Simulation summary

| Compound | Symmetry | System | Theory | Result |
|---|---|---|---|---|
| Ca6Ag2Al | Immm | - | DFT (r2SCAN) | average volume per atom 31 A^3/atom |
| MnFeB3 | Cmcm | - | DFT (r2SCAN) | modulus of rigidity 170 GPa; Young's modulus 408 GPa |
| BeGeAs2 | I-42d | - | hybrid DFT (HSE06) | calculated smallest direct band-gap energy E_g,dir 1.69 eV; crystallographic density D_x 4.87 g/cm3; signed distance to the hull of all other phases (positive above) -63 meV per atom |
| SrTi2Nb2O6 | P4/mmm | - | DFT (r2SCAN) | average volume per atom 12 A^3/atom |
| gamma-Nb4N3 | I4/mmm | - | DFT (r2SCAN) | modulus of rigidity 157 GPa; Young's modulus 401 GPa |
| Pu2Ga | P63/mmc | - | DFT (r2SCAN) | site magnetic moment (max.) 5.43 μ_B; saturation magnetization 0.00 T; magnitude of the spin polarization at the Fermi level 0.00 %; energy advantage of parallel spin alignment over the best alternative arrangement -10 meV per magnetic atom |
| SrSn3O4 | P-62c | - | DFT (r2SCAN) | average volume per atom 18 A^3/atom |
| FeCo3B4 | Pm | Be at infinite dilution | DFT (r2SCAN) | heat of solution of beryllium on the iron sublattice -0.14 eV; Fe-site substitutional solution enthalpy of Be at solute saturation 0.36 eV; relaxation volume of Be on the Fe site -2.1 Å³ |